Simulation summary

Compound	System	Method	Remark	Result
aluminum and molybdenum co-doped Hf0.5Zr0.5O2, antipolar orthorhombic phase (Pbca), at 12.5% and 6.25% of cation sites, respectively	relaxed lattice parameters and positions (zero stress), one Hf13Zr13Al4Mo2O64 SQS, no configurational averaging	r²SCAN+rVV10	-	mean Bader charge of Al 2.59 e; mean Bader charge of Hf 2.73 e; mean Bader charge of Zr 2.68 e; mean Bader charge of Mo 2.84 e; mean Bader charge of O -1.35 e
polar o-HfO2 with 12.5% of the cations replaced by Al and 3.12% of the O sites left vacant as compensation	epitaxial constraint: polar phase (001), biaxial strain +2%, orientation of lowest energy for this phase, 1 SQS, Hf28Al4O62	r²SCAN+rVV10	the best-oriented polar phase is strongly distorted	mean Bader charge of Al 2.59 e; mean Bader charge of Hf 2.73 e; mean Bader charge of O -1.40 e
layered hexagonal (held flat) AlN with Ca on 16.7% of the cation sites and Zr on 16.7% of the cation sites	clamped to the wurtzite phase's (0001) plane at +2% biaxial strain, one quasi-random Al32Ca8Zr8N48 cell	r²SCAN+rVV10	-	mean Bader charge of Al 2.50 e; mean Bader charge of Ca 1.39 e; mean Bader charge of Zr 2.29 e; mean Bader charge of N -2.28 e
layered hexagonal (held flat) AlN with Zn on 8.33% of the cation sites and Ti on 8.33% of the cation sites	clamped to the wurtzite phase's (0001) plane at 0% biaxial strain, one quasi-random Al40Zn4Ti4N48 cell	r²SCAN+rVV10	-	mean Bader charge of Al 2.52 e; mean Bader charge of Zn 1.13 e; mean Bader charge of Ti 2.05 e; mean Bader charge of N -2.37 e
indium and gadolinium co-doped zinc blende AlN, 4.17 at.% In and 4.17 at.% Gd on the cation sublattice	relaxed lattice parameters and positions (zero stress), one Al44In2Gd2N48 SQS, no configurational averaging	r²SCAN+rVV10	-	mean Bader charge of Al 2.49 e; mean Bader charge of Gd 1.85 e; mean Bader charge of In 1.51 e; mean Bader charge of N -2.42 e
layered hexagonal (held flat) AlN with Zn on 4.17% of the cation sites and O on 4.17% of the anion sites	stress-free, one quasi-random Al46Zn2N46O2 cell	r²SCAN+rVV10	-	mean Bader charge of Al 2.53 e; mean Bader charge of Zn 1.19 e; mean Bader charge of N -2.51 e; mean Bader charge of O -1.73 e
rock salt AlN with Nd on 4.17% of the cation sites	stress-free, one quasi-random Al46Nd2N48 cell	r²SCAN+rVV10	-	mean Bader charge of Al 2.54 e; mean Bader charge of Nd 1.85 e; mean Bader charge of N -2.51 e
rocksalt-structured AlN with 4.17% of its cation sites taken by Be and 4.17% by Ti	relaxed lattice parameters and positions (zero stress), one Al44Be2Ti2N48 SQS, no configurational averaging	r²SCAN+rVV10	-	mean Bader charge of Al 2.54 e; mean Bader charge of Ti 2.12 e; mean Bader charge of Be 1.75 e; mean Bader charge of N -2.49 e